{"compound": "AlN (aluminum nitride)", "system": "point defect Ru_Al, charge -1, spin 1, about C3v symmetry, nucleus: Al with 4 N at 1.82 to 1.90 Å, 3.15 Å from the atom with the most spin, mean of 6 alike", "method": "DFT-HSE06", "remark": "the ground state is unsure", "²⁷Al CQ [MHz]": -5.55, "quadrupole asymmetry parameter": 0.15, "integrated spin magnetization in the atom's Voronoi volume [electrons]": 0.020, "spin-up minus spin-down s occupation in the atom's PAW sphere [electrons]": 0.001, "p-projected spin magnetization within the atom's PAW sphere [electrons]": 0.002, "d-projected spin magnetization within the atom's PAW sphere [electrons]": 0.005}